Computed values

We ran HSE06 on a vacancy on the N sublattice in boron nitride (BN) (space group #216) (charge 0, spin 1/2, about D2d symmetry, nucleus: B with 4 N at 1.56 Å, 2.52 Å from the atom with the most spin, mean of 8 alike) and found that its quadrupole coupling eQVzz/h of ¹¹B is 0.06 MHz, its net spin on the atom (in its Voronoi cell) is 0.008 electrons, its net s spin on the atom (in its PAW sphere) is 0.002 electrons and its net p spin on the atom (in its PAW sphere) is 0.005 electrons.
We ran r²SCAN on HSE06 geometries on B on Si's site next to C on O's site in alpha-quartz SiO2 (space group P3221) (charge -1, spin 1, about C1 symmetry, nucleus: B with 3 O at 1.47 Å and 1 C at 1.59 Å, part of the defect, 1.59 Å from the atom with the most spin) and found that its quadrupole coupling eQVzz/h of ¹¹B is -1.13 MHz and its net spin on the atom (in its Voronoi cell) is -0.004 electrons.